Computed values

Formula, Symmetry, System, Theory, Minimum Au–Au separation [Å]
Au2Pd16Mg9Ca9Si18, Cm, closely spaced dopants, r²SCAN, 3.810